Computed values

amorphous SiO2 with 4.1 OH per nm², band of the symmetric Si-C stretch of CH3 bonded to Si (mixed with the motion of the slab's own bonds; one mode per cell) at the reacting site before the step O-H* + O-SiMe2(NMe2)* → (O)2SiMe2* + HNMe2 (earlier: SiMe2(NMe2)2 binds at O-H and loses NMe2 as HNMe2), 1.5 nm² cell by DFT (PBEsol) (remark: one small patch, and a learned potential made the glass) => avg. bond length (stretching bonds) 1.857 Å
Si0.5Ge0.5(100), with OH on each dimer's Si and H on its Ge, on alternate sides of the row, band of the Ge-H stretch of GeH bonded to two Ge and Si (mixed with the Ge-H stretch of GeH bonded to Ge and two Si; one mode per cell), in-plane cell area of 1.2 nm² by DFT (PBEsol) (remark: one random arrangement of the alloy) => avg. bond length (stretching bonds) 1.551 Å
otherwise hydrogen-covered silicon (110) face, band of the Si-N stretch of NH2 bonded to Si (mixed with the motion of the slab's own bonds; one mode per cell) at the reacting site after the step NH3(g) → NH2* + H* (at two bonded surface atoms (bare Si and bare Si)), in-plane cell area of 1.3 nm² by rev-vdW-DF2 (remark: the product may have lower forms) => avg. bond length (stretching bonds) 1.743 Å
β-Si3N4(0001) with 6.0 NH2 and 6.0 NH per nm², band of the antisymmetric N-H stretch of weakly hydrogen-bonded NH2 bonded to Si (4 modes per cell) at the reacting site after the step N-H* + MoF6 → N-MoF5* + HF, 1.5 nm² cell by DFT (PBEsol) (remark: the product may have lower forms) => avg. bond length (stretching bonds) 1.021 Å
hydroxylated MgO(111), with 13.1 bridging OH per nm², band of the O-H stretch of weakly hydrogen-bonded OH bonded to three Mg and Mo (2 modes per cell) at the reacting site after the step O-H* + MoO2Cl2 → O-MoO2Cl* + HCl, in-plane cell area of 0.9 nm² by DFT (PBEsol) (remark: the product may have lower forms) => avg. bond length (stretching bonds) 0.976 Å
AlN(10-10) passivated with one NH2 group on every outermost Al and one H atom on every outermost N, band of the C-H stretch of CH3 bonded to N (the highest in wavenumber of 3 such; 3 modes per cell) at the reacting site after the step N-H* + Hf(NMe2)4 → N-Hf(NMe2)3* + HNMe2, in-plane cell area of 0.9 nm² by DFT (PBEsol) (remark: the product may have lower forms) => avg. bond length (stretching bonds) 1.103 Å
hydroxylated monoclinic HfO2(-111), with 2.3 terminal OH and 2.3 bridging OH per nm², band of the Hf-O stretch of OH bonded to Hf (mixed with the torsion of OH bonded to Hf; one mode per cell) at the reacting site before the step O-H* + SiMe2(NMe2)2 → O-SiMe2(NMe2)* + HNMe2, 1.3 nm² cell by r2SCAN+rVV10 => avg. bond length (stretching bonds) 2.037 Å, longitudinal Cartesian force constant between the bonded atoms 12.6 eV/Å², contrib. of named motion to band 68 %
hydroxylated α-Al2O3(0001), with 15.3 bridging OH per nm², band of the Mo-Cl stretch of Cl bonded to Mo (2 modes per cell) at the reacting site after the step O-H* + MoCl5 → O-MoCl4* + HCl, 1.4 nm² cell by DFT (PBEsol) (remark: the product may have lower forms) => avg. bond length (stretching bonds) 2.322 Å
Ge(100)-(2×1), with one OH and one H on each dimer, and every OH on the same side of the row, band of the Hf-N stretch of N bonded to two C and Hf (mixed with the rock of CH3 bonded to N; skeletal bend at N bonded to two C and Hf; the 2nd highest in wavenumber of 3 such; one mode per cell) at the reacting site after the step O-H* + Hf(NEtMe)4 → O-Hf(NEtMe)3* + HNEtMe, 1.3 nm² cell by r2SCAN+rVV10 (remark: the product may have lower forms) => avg. bond length (stretching bonds) 2.048 Å, longitudinal Cartesian force constant between the bonded atoms 16.9 eV/Å², contrib. of named motion to band 33 %